Calculated properties

crystal	system	functional	remark	result
bare cobalt(0001)	reaction Hf(NMe2)4 → Hf(NMe2)3* + NMe2* (Hf(NMe2)4 = tetrakis(dimethylamido)hafnium) at a full inhibitor layer of aniline (bound by aniline → C6H6N* + ½ H2; 2.0 per nm²), less one molecule per cell,, 1.47 nm² supercell, gas pressure 10 Pa	transition-state theory on r2SCAN+rVV10	not checked against measurements; from a constrained structure, not a true saddle; the top may be a constrained point on the way into the layer; with estimated vibrations	Arrhenius parameter E$_{a}$ for the rate constant from the adsorbed state at 250 °C 0.08 eV; base-10 logarithm of the Arrhenius A factor for reaction from the adsorbed precursor state in s⁻¹ at 250 °C 12.1; log10 of the first-order rate constant for reaction of the adsorbed species, in s⁻¹, at 250 °C 11.3; log10 of the reverse rate constant in s⁻¹ at 250 °C 7.4; log10 of the one-way (forward) rate per site in s⁻¹ at 250 °C, with no reverse reaction 4.1
isolated system of one neutral hydrogen atom and one neutral arsenic atom	lowest state found, head-on (180° c.m. scattering), c.m. energies	scalar-relativistic CCSD(T)	not checked against measurements	distance of closest approach at 1 eV 1.074 Å; distance of closest approach at 3 eV 1.006 Å; distance of closest approach at 10 eV 0.865 Å; distance of closest approach at 30 eV 0.680 Å; distance of closest approach at 100 eV 0.4541 Å; distance of closest approach at 300 eV 0.2917 Å
aqueous oxidation of the Si-Si bond of Si(GeH3)2(OH)-SiH3 (a cluster model of SiGe) by peracetic acid	stepwise oxidation mechanism, 3 additional explicit waters, etchant concentration 1 mol/L	LC-ωPBE-D3(BJ)/SMD//B3LYP-D4	this method missed its lab check; the change with temperature is unreliable	log10 of the per-bond transition state theory rate in s⁻¹ at 80 °C in 1 M etchant -5.0
a-InGaZnO$_{4}$ cooled at a rate of 270 × 10¹² K/s	In atom (bonded to 5 O; to 6 O without the defect; 2.73 Å from the defect) at an O vacancy (charge 0; the missing O was bonded to 2 In, 1 Ga and 1 Zn; nearest metals Zn at 1.8 Å, In at 1.9 Å, In at 2.7 Å, Ga at 3.3 Å and Ga at 3.5 Å)	HSE06 on r2SCAN geometries	such values missed their lab check, which had only other elements; a learned potential made the glass; includes a lasting rearrangement of the glass	C_Q (e²qQ/h) of ¹¹⁵In -149 MHz
am-Ga$_{2}$O$_{3}$	O atom (bonded to 3 Ga at 1.89 to 1.94 Å), sample 1, generated by quenching, no defect introduced	LAK on r2SCAN geometries	such values missed their lab check; a learned potential made the glass	¹⁷O quadrupole coupling constant (C_Q) 5.14 MHz
non-crystalline In–Ga–Zn oxide with [In]:[Ga]:[Zn] = 1:1:4	O atom (bonded to 1 Ga and 3 Zn at 1.86 to 2.10 Å), sample 2, generated by quenching, no defect introduced	LAK on r2SCAN geometries	such values missed their lab check; a learned potential made the glass; the sign means little, as η is near 1	¹⁷O quadrupole coupling constant (C_Q) -2.71 MHz
Al-substituting S at the [001] symmetric tilt Σ5 (210) grain boundary in CsCl-type NiAl	solute replacing Al at 1.9 Å from the GB plane, coverage of 1 atom per 0.73 nm²	DFT (r2SCAN)	not checked against measurements	segregation energy relative to a substitutional site in bulk NiAl (negative = favorable segregation) -0.95 eV
aqueous conversion of [Al(C6H5O2)(H2O)4]²⁺ (octahedral, singlet, ligand bound by 1 phenolic O and 1 phenolic OH, protonated at coordinated phenolic O) to [Al(C6H5O2)(H2O)5]²⁺ (octahedral, singlet, ligand bound by 1 phenolic O, protonated at phenolic O)	balanced by liquid water; ligand, in any protonation state: catecholate	PBE0-D3(BJ)/SMD//B3LYP-D4 with no outer waters	not checked against measurements	standard Gibbs free energy change at 25 °C 6.8 kJ/mol
the reaction Al(CH3)* → Al* + CH3* on Ni(111)	-	r2SCAN+rVV10//rev-vdW-DF2	this method puts whole depositions too far uphill	reaction energy at infinite separation of the adsorbed species 0.60 eV
isolated system of two neutral rhodium atoms	lowest state found, head-on (180° c.m. scattering), c.m. energies	scalar-relativistic Hartree-Fock	not checked against measurements	distance of closest approach at 3000 eV 0.4948 Å
amorphous In-Ga-Zn oxide (In:Ga:Zn = 1:3:2)	O atom (bonded to 2 In, 1 Ga and 1 Zn; 3.84 Å from the defect) at an O vacancy (charge +2; the missing O was bonded to 1 In, 1 Ga and 1 Zn; nearest metals Zn at 2.4 Å, In at 2.5 Å, Ga at 2.8 Å, Zn at 3.1 Å and Zn at 3.3 Å)	DFT (r2SCAN)	such values missed their lab check; a learned potential made the glass	¹⁷O quadrupole coupling constant (C_Q) 2.59 MHz; EFG tensor asymmetry 0.89
In-Zn-O in the amorphous phase (In:Zn at. ratio 1:2)	O atom (bonded to 1 In and 2 Zn; 3.59 Å from the defect) at an O vacancy (charge +2; the missing O was bonded to 2 In and 2 Zn; nearest metals In at 2.2 Å, Zn at 2.3 Å, Zn at 2.4 Å, In at 2.6 Å and Zn at 3.4 Å)	HSE06 on r2SCAN geometries	such values missed their lab check; a learned potential made the glass; includes a lasting rearrangement of the glass	¹⁷O quadrupole coupling constant (C_Q) 5.26 MHz